r2SCAN predicts that tetragonal W3Sb (P4/nmm) has an incompressibility of 107 GPa.
r2SCAN gives orthorhombic Pd2PtB (Pnma) a formation enthalpy of -0.27 eV/atom.
r2SCAN gives a (20-21)-oriented surface of hexagonal BaZrGe3O9 (P-6c2) (remark: may be polar) a surface formation energy of 1.23 J m⁻².
r2SCAN+rVV10 predicts that tetragonal In4PbBi3 (I4/mcm) has a G of 13 GPa and a Young's modulus of 35 GPa.
In the lab, AlSb (sphalerite, F-43m) shows a band gap of 1.58 eV (300 K, indirect). In the lab, AlSb (zincblende, F-43m) shows a smallest direct gap of 2.22 eV (298 K, electroreflectance). HSE06 predicts that wurtzite AlSb (P63mc) has a calculated smallest valence-to-conduction band separation at the same k-point of 1.65 eV and a calculated Eg (with SOC) of 1.41 eV.
r2SCAN+rVV10 gives monoclinic Bi16CrMoSb14Te48 (Cm) a calculated energy gap of 0.38 eV.
HSE06 predicts that orthorhombic ordered ZrSe0.5S1.5 (Imm2) has a calculated smallest valence-to-conduction band separation at the same k-point of 0.87 eV.
r2SCAN predicts that Li2PtAl2 (R-3m) has a calculated energy gap of 0.00 eV.
r2SCAN+rVV10 gives PbBi2O4 (C2/m) a layer exfoliation energy of 30.1 meV/Å^2.
HSE06+D3 gives tetragonal Cu3AsO4 (I-42m) a calculated energy gap of 0.56 eV.
r2SCAN gives a (100)-oriented surface of orthorhombic Ta6Mo5Pt (Immm) a surface formation energy of 2.91 J m⁻².
r2SCAN predicts that a (100)-oriented surface of monoclinic ZnBeSi2N4 (Pc) (a different cut) has a surface formation energy of 2.34 J m⁻².